First-principles data

PET-OMat-S+D3(BJ) (machine-learned potential) predicts that LaYCl6 (space group P-6) has an elastic Debye temperature θD of 265.2 K.